First-principles data

| compound | method | PBEsol Eg of the non-f bands at the Hubbard-I valence [eV] |
|---|---|---|
| M-samarium tantalate | PBEsol | 4.1 |